First-principles data

crystal  functional  incompressibility [GPa]  measured
chalcopyrite CuGaTe2  PET-MAD, Reuss's bound at 300 K, on a structure that the potential relaxed and DFT didn't  50  bulk modulus 44 GPa (chalcopyrite)